La$_{2}$YCo$_{2}$B$_{2}$N$_{3}$ in I4/mmm
functional: DFT (r2SCAN)
volume per atom: 13.2 Å³/atom